* α-cristobalite SiO2(101) with 4.9 single silanols per nm², band of the torsion of OH bonded to Mo (mixed with the bend of OH bonded to Mo; the higher in wavenumber of 2 such; one mode per cell) at the reacting site after the step O-MoCl3(OH)* + H2O → O-MoCl2(OH)2* + HCl (earlier: MoCl5 binds at O-H and loses Cl as HCl, then H2O replaces the grafted group's Cl with OH, releasing HCl), 1.6 nm² cell: GGA-PBEsol (remark: such values missed their lab check in r2SCAN+rVV10; the product may have lower forms; less sure, as it couples to atoms that were held) harmonic vibrational wavenumber ν̃ 879 cm-1